Computed values

According to r2SCAN, the (010) facet of Mg2AgInS4 (space group No. 8) (6.1-Å-thick slab) has an IP of 5.47 eV.
According to r²SCAN+rVV10, substitutional Nb on the Ta site (NbTa) in TaSnPtS6 (space group No. 1) (substitution level 1/4) (remark: doubtful: the cells may differ in a second way, such as a distortion that only some of them made, so their differences needn't come from the stated change) has an average distance from the impurity site to the 6 nearest atoms of 2.523 Å and a volume change per atom of -0.403 %.
According to r2SCAN, a neutral vacant Cd site (VCd) (site 2 of 4) in Cd4ZnS4Te (space group No. 8) (30-atom supercell) has an average outward displacement of the defect's nearest neighbors of -0.339 Å and a maximum host-atom displacement of 0.392 Å.
At the LDA level, the (311) facet of L12 TaIr3 (space group No. 221) (7.0-Å-thick slab) (remark: doubtful: it includes the strain energy of another functional's geometry) shows an E_surf of 4.29 J/m^2.
At the HISS level, the (100) facet of CoTeO3 (space group No. 62) (12.0-Å-thick slab) (remark: not the ground state) shows a net magnetic moment μ of 0.60 μ_B/atom.
According to PBEsol, substitutional In on the Ge site (InGe) (5-fold site) in CaPdPtGe2 (space group No. 67) (substitution level 1/12) has a substitutional energy of 0.54 eV.
According to PBEsol, the (100) facet of CaMnFeGe2 (space group No. 119) (5.8-Å-thick slab) has an average nearest-neighbor distance ⟨dNN⟩ of 2.472 Å, a z_max − z_min of the slab's atomic positions of 4.204 Å and a minimum atomic pair distance r_min of 2.291 Å.
At the N12 level, substitutional Ta on the Mo site (Ta_{Mo}) in TiVMo2O10 (space group No. 75) (substitution level 1/4) shows a net spin magnetic moment per cell of 1.001 μ_B and a largest atomic spin magnetic moment of 0.414 μ_B.
At the r²SCAN+SOC level, substitutional Al on the Mg site (AlMg) (9-fold site) in Mg2AuGa2 (space group No. 12) (substitution level 1/12) shows an electronic DOS in a window of about ±0.4 eV centered on the Fermi energy of 0.282 states/eV per atom.
At the r2SCAN level, SrRhAs (space group No. 194) shows an electronic DOS in a window of about ±0.4 eV centered on the Fermi energy of 0.763 states/eV per atom.
According to HSE06, the (100) facet of Au7CuAl2 (space group No. 139) (6.2-Å-thick slab) (remark: doubtful) has an electronic DOS in a window of about ±0.2 eV centered on the Fermi energy of 0.299 states/eV per atom.
At the PBEsol level, Rh2NiGa3 (space group No. 123) shows a bulk elastic modulus of 195 GPa.
According to PBEsol, In substituting for Ga in Sc4Pt3Ga (space group R-3m) (1 in 4) has a substitutional energy of 0.48 eV.
At the r2SCAN level, substitutional Si on the P site (SiP) (site 1 of 6) in ordered In0.5Al0.5P (space group No. 6) (substitution level 1/12) (remark: doubtful) shows a substitutional energy of 2.21 eV.
According to PBEsol, substitutional Te on the Sb site (TeSb) (site 3 of 4) in In6PAsSb4 (space group No. 1) (substitution level 1/8) (remark: doubtful) has a substitutional energy of -0.08 eV.
According to rVV10, an atomically thin sheet of HfZr2TiS8 (space group No. 6) (layer count 1) has a conduction-band effective mass of 0.60 m0.